Simulation summary

Formula; System; Functional; Remark; Activation barrier relative to the adsorbed state [eV]; Transition-state energy relative to the separated reactants [eV]
(001)-oriented monoclinic HfO2 with an aminated surface of 3.8 NH2 bridges and 3.8 OH bridges per nm²; reaction NH2* + BuSH → SBu* + NH3 (BuSH = butanethiol), 1.06 nm² cell; r²SCAN+rVV10; "this method missed its lab check on barriers; the slab has a lower form"; 0.46; -0.39